DFT results

Compound & Space group & Case & Functional & Remark & Result \\
\hline
five-coordinate site of α-AlF$_{3}$(01-12) & - & reaction Al(NMe3)2* + 3 F* → Al vacancy + AlF3(NMe3)2(g) at a top Al atom (originally bonded to 5 F), 1.92 nm² supercell & HSE06-D3(BJ)//r2SCAN+rVV10 & not checked against measurements; a state may be metastable & energy to desorb the etch product 2.79 eV \\
diamond cubic Si & Fd-3m & Al on Si's site next to interstitial Cr, charge 0, spin 5/2, about C3v symmetry, nucleus: Cr with 9 Si at 2.50 to 2.77 Å and 1 Al at 2.51 Å, part of the defect and with the most spin & DD-PBE0 on HSE06 geometries & not checked against measurements & ⁵³Cr quadrupole coupling constant 1.95 MHz \\
Al(Me-amd)(CH3) adsorbed on Ru(10-11) & - & Me-amd: N,N'-dimethylacetamidinate & optB88-vdW//rev-vdW-DF2 & the same calculation in rev-vdW-DF2 missed its lab check & formation energy relative to Al(s), CH$_{4}$(g), NH$_{3}$(g) and H$_{2}$(g) 0.67 eV \\
inward diffusion of H at the Si-terminated tetragonal WSi2(112) surface & - & the most weakly bound atom of an adsorbed layer of 9.7 H atoms/nm² (8 per cell), with the others left on the surface, from its most stable site on the surface to that up to 2.15 Å deep, no tunneling & RPBE + harmonic transition-state theory on rescaled rev-vdW-DF2 geometries and vibrations & not checked against measurements & log₁₀(k/s⁻¹) at 200 °C -4.7; log₁₀(k/s⁻¹) at 300 °C -1.6; log₁₀(k/s⁻¹) at 400 °C 0.6 \\
hydroxylated monoclinic HfO2(-111), with 2.3 terminal OH and 2.3 bridging OH per nm² & - & surface O atom (bonded to 3 Hf, and to Zr of the adsorbate; 1.3 Å below the adsorbate-free surface's top heavy atom) beside reacted ZrCl4 (split into Cl3Zr (on Hf and O) and Cl (on Hf)), coverage 0.76 per nm² & PBEsol ΔSCF on r2SCAN+rVV10 geometries & its lab check passed, but had no case like this; other products may be lower & O 1s XPS binding energy referred to the vacuum level of the surface before adsorption and calibrated to a single measured peak 535.74 eV; O 1s relative binding energy (substrate line set to zero) 0.39 eV \\
amorphous Ru$_{50}$Zr$_{50}$ with one Ru atom replaced by Ir & - & averaged over the different sites & RPBE on r2SCAN geometries & the same calculation in r2SCAN missed its lab check; a learned potential made the glass; sites were chosen for an easy hop of the host's atom & activation energy of the vacancy hop relative to that of Ru itself (difference in barriers minus vacancy binding) 0.08 eV \\
4H-SiC & - & native silicon interstitial (Si$_{i}$), lowest formation energy configuration for each q & r²SCAN & not checked against measurements & lowest principal value of the elastic dipole tensor for q = -2, E$_{F}$ = E$_{VBM}$ (positive = expansive) 16.8 eV; P$_{2}$ (principal elastic dipole components ordered P$_{1}$ ≤ P$_{2}$ ≤ P$_{3}$, positive = expansive), q = -2, E$_{F}$ = E$_{VBM}$ 27.7 eV; elastic dipole tensor, max. principal value (q = -2, E$_{F}$ at VBM, > 0 for expansion) 46.1 eV \\
amorphous Si3N4 with 4.3 NH2 and 4.3 NH per nm², carrying the product of N-H* + Mo(NtBu)2(NMe2)2 → N-Mo(NtBu)2(NMe2)* + HNMe2 & - & H2 adsorbed, 2.33 nm² cell & transition-state theory on ωB97M-V//r2SCAN+rVV10 & not checked against measurements; one patch of a glass that a learned potential made; the slab has a lower form & Arrhenius activation energy of molecular desorption at 250 °C 0.02 eV; log10 k$_{des}$ (k$_{des}$ in s⁻¹) for desorption of the intact molecule at 150 °C 12.6; log10 k$_{des}$ (k$_{des}$ in s⁻¹) for desorption of the intact molecule at 250 °C 12.7; log10 k$_{des}$ (k$_{des}$ in s⁻¹) for desorption of the intact molecule at 350 °C 12.7; log10 k$_{des}$ (k$_{des}$ in s⁻¹) for desorption of the intact molecule at 450 °C 12.7 \\
elementary step CH$_{3}$CH(OH)CH$_{2}$NCH$_{2}$* → CH$_{3}$CH(O)CH$_{2}$NCH$_{2}$* + H* on the Ni-terminated (100) surface of δ-Ni$_{2}$Si (axes b < a < c) & - & - & r2SCAN+rVV10//rev-vdW-DF2 & the same calculation in rev-vdW-DF2 missed its lab check & E$_{TS}$ − E$_{IS}$, with the adsorbed reactant as initial state 0.80 eV; apparent activation barrier, referenced to the gas-phase reactant -1.38 eV \\
an isolated pair of neutral Cr and Te atoms & - & lowest electronic state found, the interaction energy over the bare nuclei's repulsion & scalar-relativistic r2SCAN & not checked against measurements & screening function φ(1.3 Å) 0.00346; screening function φ(1.4 Å) 0.00244; screening function φ(1.5 Å) 0.00171; screening function φ(1.6 Å) 0.00114; screening function φ(1.8 Å) 0.000382; screening function φ(2 Å) -2.53e-05 \\
MgO & - & defect pair of aluminum incorporated on the magnesium sublattice and hydrogen at an interstitial site (Al$_{Mg}$–H$_{i}$), lowest formation energy configuration for each q & HSE & the pair may not be bound; not checked against measurements & thermodynamic transition level ε(+2/0) relative to the valence band maximum at a hydrostatic volumetric strain of -1.5% 4.364 eV; thermodynamic transition level ε(+2/0) relative to the valence band maximum at a hydrostatic volumetric strain of +1.5% 4.300 eV; charge transition level ε(+2/0) relative to the VBM at -2% biaxial strain in the (001) plane, most favorable defect orientation 4.253 eV; charge transition level ε(+2/0) relative to the VBM at +2% biaxial strain in the (001) plane, most favorable defect orientation 4.202 eV; CTL (+2/0) from the valence band edge at -1% strain, [110] uniaxial loading, most favourable orientation 4.305 eV; CTL (+2/0) from the valence band edge at +1% strain, [110] uniaxial loading, most favourable orientation 4.267 eV \\
amorphous In-Ga-Zn-O (In:Ga:Zn = 10:1:1) & - & In atom (neighbours O at 2.14, 2.16, 2.17, 2.18, 2.18 and 2.39 Å; nearest metal Ga at 3.02 Å; 5.08 Å from the defect) at an O vacancy (charge +1; the missing O was bonded to 3 In; nearest metals In at 1.7 Å, In at 2.2 Å, In at 2.3 Å, In at 3.2 Å and In at 3.6 Å) & HSE06 on r2SCAN geometries & a learned potential made the glass; this form is never the stable one in HSE06 & s contribution to the local spin moment in the PAW sphere 0.002 electrons; p component of the local spin magnetization in the PAW sphere 0.001 electrons; d-orbital spin population in the atom's PAW sphere 0.001 electrons \\